First-principles data

TiAlTa$_2$C$_4$ (titanium aluminum tantalum carbide) in No. 10 by r²SCAN -> mean atomic volume 10.5 Å3/atom
Al2STe2 in Imm2 by GW (G0W0@HSE06) -> calculated band gap E$_g$ 3.63 eV
Ru-Al compound RuAl$_5$ in No. 189 by GGA-PBEsol (remark: without LO-TO splitting) -> maximum zone-center phonon frequency (no LO-TO splitting) 397 1/cm
ordered Ta$_{1.5}$Nb$_{0.5}$Mo in No. 123 by MS-B86bl -> density of states within about 0.2 eV of the Fermi energy 0.933 states/eV per atom
Mg-Sc-Ni compound Mg$_2$Sc$_2$Ni in No. 139 by MACE-MPA-0 (machine-learned potential) -> lowest zone-center optical phonon frequency (negative if imaginary) 96.58 1/cm
yttrium oxyiodide in No. 166 by PBEsol+D3(BJ) -> mean atomic volume 21.8 Å3/atom
Cd2Sc3InO8 in R-3m by r²SCAN -> a-axis length 6.393 Å, unit-cell edge length c 15.72 Å, density 5.394 g/cm3, nearest-neighbor distance averaged over all atoms 2.137 Å, shortest center-to-vertex distance in the O coordination polyhedron 2.123 Å, longest center-to-vertex distance in the O coordination polyhedron 2.199 Å
Lu-Al compound LuAl in No. 221, uniaxial strain ε = -1.6% along [001] by optB86b-vdW -> mean atomic volume 21.1 Å3/atom
SrOBr in No. 12, at 1.5 GPa by rVV10 -> lowest zone-center optical phonon frequency (negative if imaginary) 64.43 1/cm
SnGe$_5$S$_2$Te$_4$ in No. 8, uniaxial strain ε = -2% along [100] by PET-MAD-S 1.6 (machine-learned potential) (remark: doubtful: the cells may differ in a second way, such as a distortion that only some of them made, so their differences needn't come from the stated change) -> lowest zone-center optical phonon frequency (negative if imaginary) 27.00 1/cm
Mg-Zr-Au compound MgZr$_2$Au$_3$ in No. 123 by mBEEF -> density of states within about 0.2 eV of the Fermi energy 0.753 states/eV per atom
LiRu$_2$B$_2$ (lithium ruthenium boride) in No. 127 by r²SCAN -> phonon contribution to the basal-plane electrical resistivity at 300 K 33.65 micro-ohm cm, phonon contribution to the c-axis resistivity at 300 K 47.88 micro-ohm cm, electron-phonon coupling constant λ 0.502, 300 K electron mean free path 4.800 nm
Al-In compound Al$_2$In in No. 59 by GGA-PBEsol (remark: without LO-TO splitting) -> maximum zone-center phonon frequency (no LO-TO splitting) 267 1/cm
TaVN2 in Pmn21 by r²SCAN -> formation energy -0.90 eV per atom
Cd3ZnO4 in Cmmm by LDA -> formation energy -1.32 eV per atom
yttrium oxytelluride in No. 139, (110) plane strained biaxially by +0.8% by GGA-PBEsol (remark: without LO-TO splitting) -> maximum zone-center phonon frequency (no LO-TO splitting) 520 1/cm